compound  case  theory  remark  result
bare RuAl(110) surface  surface Ru atom (bonded to H, 6 Al and 4 Ru, and to P of the adsorbate; 0.1 Å above the adsorbate-free surface's top heavy atom; one of 2 alike) beside reacted PH3 (split into HP (on Ru) and 2 × H (on Ru)), coverage 1.00 per nm²  RPBE ΔSCF on r2SCAN+rVV10 geometries  its lab check passed, but had no case like this; its calibration, in a metal, may not carry over; other products may be lower  E_B(Ru 3d5/2) (E_F = 0, calibrated to one experimental line) 279.23 eV
amorphous Ta₂O₅ with 4.7 OH/nm²  tricarbonyl(trimethylenemethane)ruthenium adsorbed on a full inhibitor layer of ethanol (bound by EtOH + OH* → C2H5O* + H2O; 4.7 per nm²), less one molecule per cell,, 1.27 nm² cell  r2SCAN+rVV10  not checked against measurements; one patch of a glass that a learned potential made; the slab has a lower form  E_ads of the molecule (negative = bound) -0.65 eV
BH₃/a-SiO₂ with 4.1 surface OH groups per nm²  coverage 0.69 per nm², intact  r2SCAN+rVV10  this method missed its lab check; one small patch, and a learned potential made the glass; the surface is metastable, as it has a lower form; at best metastable, as a reacted form is lower in r2SCAN+rVV10  ΔE_ads relative to ½ B₂H₆(g) 0.05 eV
amorphous InGaZnO4 of low density (5.24 g/cm³)  O atom (bonded to 2 In and 1 Ga; to 2 In, 1 Ga and 1 Zn without the defect; 3.06 Å from the defect) at an O vacancy holding two H (charge +2; as one H on metal and a hydroxyl; the missing O was bonded to 2 In and 1 Ga; nearest metals Ga at 1.8 Å, In at 2.3 Å, In at 2.4 Å, Ga at 3.2 Å and In at 3.4 Å)  r²SCAN  not checked against measurements; a learned potential made the glass; without the cell's charged background, about 0.2 eV higher per unit of positive charge; with the core hole its sign may differ  O 1s XPS binding energy shift (initial-state approximation) referenced to the mean of all O sites in the defect-free film 0.08 eV; initial-state O 1s core-level binding energy shift relative to the same atom in the defect-free structure 0.34 eV
B20 RuSi  interstitial Al  HSE06  an unsure finite-size correction; a lower state may be missing; a less sure level; this method missed its lab check on levels  zero-phonon line (ZPL) for electron capture at q = +3 0.44 eV; relaxation energy for electron capture in charge state +3 0.07 eV; mean energy of the phonons coupled to electron capture by a center of charge +3 31 meV; lower-bound Huang-Rhys factor for capture of an electron by the defect with charge +3 2.2; classical ΔE_b for nonradiative electron capture at charge +3 0.51 eV; peak emission energy E_em for electron capture at charge +3 (if radiative) 0.37 eV
Si(100)-(2×1), with one H on each dimer atom  band of the C-H stretch of CH3 bonded to N (one mode per cell) at the reacting site after the step Si-H* + Hf(NEtMe)4 → Si-NEtMe* + HfH(NEtMe)3, 1.2 nm² cell  r2SCAN+rVV10  the product may have lower forms  harmonic frequency 3032 cm^-1; Morse estimate of the anharmonic vibrational wave number 2899 cm^-1; harmonic wavenumber ν̃ of the deuterated analogue (D instead of H) 2239 cm^-1
gaseous ZrCl3(PH3)  name: trichloro(phosphine)zirconium  ωB97M-V//ωB97X-D3(BJ)  not checked against measurements  AEA 1.40 eV
TaF₅* on the N-terminated ε-TaN(10-11) surface  -  detailed balance with unit sticking on r2SCAN+rVV10//rev-vdW-DF2  the same calculation in rev-vdW-DF2 missed its lab check on binding energies; some starts fell apart, so it may be short-lived  log10 of the desorption rate constant in s⁻¹ at 200 °C -22.8; log10 of the desorption rate constant in s⁻¹ at 300 °C -15.7; log10 of the desorption rate constant in s⁻¹ at 400 °C -10.8
Be/W co-substituted anatase TiO₂ with 1 Be and 1 W on the Ti sublattice per 8 f.u.  lowest arrangement found, stress-free, space group P1, the ideal anatase cell's axes a ≤ b  PBEsol  not checked against measurements; includes local shifts around the defects  average polar displacement of Ti along a 0.007 Å; b component of the average Ti polar displacement 0.021 Å; polar displacement parallel to c averaged over titanium sites 0.031 Å
Ti adatom on freestanding monolayer 1T-SnSe₂  -  HSE06  a shallow level, mostly set by the cell's size; depends on the cell's size; the same atoms are lower as another defect; such values missed their lab check  charge-state transition level (+1/0) referenced to the VBM 1.05 eV; charge-state transition level (+1/0) under the CBM 0.47 eV; position of the +1/0 defect transition level relative to E_vac -5.53 eV
Si₃N₄ glass  one Ne atom, at one cell's bottleneck, in a ring of 5 Si and 5 N atoms, centred 1.18 Å from the nearest atom of the undisturbed glass, closest contact Ne to N 2.20 Å  r2SCAN+rVV10  not checked against measurements; a learned potential made the glass; bonds of the glass change  permeation energy barrier ΔE_perm (top of the easiest pathway through the glass, with the free gas as zero) 4.38 eV; activation energy for diffusion, from the most stable site to the top of the easiest path through the glass 4.11 eV; ΔZPE (permeation barrier) 0.05 eV
reaction CuCl* → Cu* + Cl* on Al-terminated θ-CuAl2(001) precovered with 4.1 CH3 per nm²  1.46 nm² cell  harmonic transition-state theory on rev-vdW-DF2  this method missed its lab check on clean surfaces' barriers; the surface itself rearranges; an adsorbed state may be short-lived; it may split as it lands; no saddle, as the path falls straight to the products  log10 of the forward rate constant in s⁻¹ at 200 °C 12.0; log10 of the forward rate constant in s⁻¹ at 300 °C 12.1; log10 of the forward rate constant in s⁻¹ at 400 °C 12.1